First-principles data

Compound; Space group; System; Theory; Remark; Result
4H-silicon carbide; P6₃mc; Hᵢ center; HSE06; -; "metastable trap level E_t − E_v (+1/0) 2.34 eV; metastable trap depth E_c − E_t (+1/0) 0.80 eV; metastable trap level E_t − E_v (0/−1) 1.20 eV; metastable trap depth E_c − E_t (0/−1) 1.94 eV"
ordered W₀.₅Mo₀.₅Se₂; P6̄m2; V_Se center, 2g site at (0, 0, 0.37); r2SCAN+rVV10 with HSE06 band edges; -; "trap level E_t − E_v (0/−1) 0.93 eV; trap depth E_c − E_t (0/−1) 0.49 eV"
Y₃Mg₃PdGa₂(112̄0) slab; P6̄2m; terminated by a half layer of Mg over 2 Mg and, on the other side, terminated by a half layer of Mg over 2 Y; r2SCAN; -; "mean surface excess energy per unit area 1.25 J m⁻²; mean tensile surface stress averaged over in-plane directions 1.0 N/m"
K₃(CO₃)F; R3̄c; Kᵢ center; r2SCAN with HSE06 band edges; further charges may be stable; "number of unpaired electrons in the +1 charge state 0.00; number of unpaired electrons in the 0 charge state 1"
CdI2-type hafnium disulfide; -; V_S center; r2SCAN+rVV10 with HSE06 band edges; further charges may be stable; "trap level E_t − E_v (+2/+1) 1.76 eV; trap depth E_c − E_t (+2/+1) 0.09 eV; trap level E_t − E_v (+1/0) 1.83 eV; trap depth E_c − E_t (+1/0) 0.02 eV"
ZnGa₂SiAs₄; I4̄2m; V_As center; r2SCAN with HSE06 band edges; -; PL band width W(300 K) for electron capture by the 0 state 0.32 eV
MgGa₂GeN₄; I4̄2m; Li_Mg center; DD-RSH-CAM; further charges may be stable; "trap level E_t − E_v (0/−1) 1.31 eV; trap depth E_c − E_t (0/−1) 2.64 eV"
Y₂Ni₂Sn(101) slab; Immm; terminated by a half layer of Y over Sn; r2SCAN; -; workfunction 3.66 eV
PtGaTaO₆(110) slab; P4₂nm; terminated by 3 O over Pt₂Ga₂Ta₂O₆; r2SCAN; -; surface energy 1.38 J m⁻²
wurtzite GaN; P63mc; Mn on Ga's site next to a vacancy of Ga; HSE06; -; "total magnetic moment in charge state -2 3 Bohr magnetons; total magnetic moment in charge state -3 4 Bohr magnetons"
In2O(PO4); P-1; N on O's site, site 2i at 0.21 0.18 0.71; r2SCAN with HSE06 band edges; -; "trap level E_t − E_v (0/−1) 1.46 eV; trap depth E_c − E_t (0/−1) 1.89 eV"
Ag₂HgGeTe₃S(110) slab; Cm; terminated by a half layer of Te over Ag, from the bulk band edges; r2SCAN+rVV10; -; ionisation energy 5.50 eV